| crystal | space group | system | functional | result | measured |
|---|---|---|---|---|---|
| InAl31N32 | #215 | - | HSE06 | computed band gap with SOC 4.49 eV | - |
| PbSi26C27 | #216 | - | r²SCANh | computed band gap with SOC 2.16 eV; crystallographic density D_x 3.69 g/cc; E_hull (compound itself excluded from the hull) 84 meV per atom | - |
| Hf8Sn7O28(CO4) | #69 | - | r²SCANh | computed band gap with SOC 3.55 eV; crystallographic density D_x 8.00 g/cc; E_hull (compound itself excluded from the hull) 239 meV per atom | - |
| Gd7YNb8O32 | #5 | - | HSE06 | computed band gap with SOC 5.24 eV | - |
| ordered MgSn0.9375Ge0.0625AsP | #5 | - | HSEsol | computed band gap with SOC 1.69 eV; crystallographic density D_x 4.01 g/cc; E_hull (compound itself excluded from the hull) 13 meV per atom | - |
| CaCd7O8 | #42 | - | HSE06 | computed band gap with SOC 1.37 eV; crystallographic density D_x 6.42 g/cc; E_hull (compound itself excluded from the hull) 19 meV per atom | - |
| ordered Mg0.9375Cd0.0625Se0.5S0.5 | #42 | - | r²SCANh | computed band gap with SOC 3.74 eV; crystallographic density D_x 2.89 g/cc; E_hull (compound itself excluded from the hull) 30 meV per atom | - |
| Sr16HfSn15O48 | #87 | - | HSE06 | computed band gap with SOC 3.77 eV; crystallographic density D_x 6.49 g/cc; E_hull (compound itself excluded from the hull) 7 meV per atom | - |
| RbAg7Mg16Al8Te32 | I-42m | - | HSEsol | computed band gap with SOC 2.35 eV; crystallographic density D_x 4.48 g/cc; E_hull (compound itself excluded from the hull) 25 meV per atom | - |
| Tl8TeS7O24F8 | #8 | - | HSE06 | computed band gap with SOC 4.12 eV; crystallographic density D_x 4.87 g/cc; E_hull (compound itself excluded from the hull) 46 meV per atom | - |
| ordered Al2Ge0.0625Si0.9375Te | #81 | - | HSEsol | computed band gap with SOC 1.35 eV; crystallographic density D_x 3.40 g/cc; E_hull (compound itself excluded from the hull) 39 meV per atom | - |
| ordered Zn2Ta0.875Nb0.125N3 | #6 | - | r²SCANh | computed band gap with SOC 3.33 eV; crystallographic density D_x 7.56 g/cc; E_hull (compound itself excluded from the hull) 0 meV per atom | - |
| Ag16In7SbB8S32 | #82 | - | HSEsol | computed band gap with SOC 1.51 eV; crystallographic density D_x 4.94 g/cc; E_hull (compound itself excluded from the hull) 31 meV per atom | - |
| CaCd3Zn8Te12 | #1 | - | HSEsol | computed band gap with SOC 1.71 eV; crystallographic density D_x 5.52 g/cc; E_hull (compound itself excluded from the hull) 47 meV per atom | - |
| α-germanium(II) selenide | #62 | temperature: 300, carriers: holes, doping: 19 | r²SCAN's bands with HSE06's correction to the gap (with spin-orbit coupling) | computed band gap with SOC 1.33 eV | band gap = 1.16 eV (orthorhombic) |
| Y3Bi8ScTa4O28 | #10 | - | r²SCANh | computed band gap with SOC 2.94 eV; crystallographic density D_x 8.35 g/cc; E_hull (compound itself excluded from the hull) 67 meV per atom | - |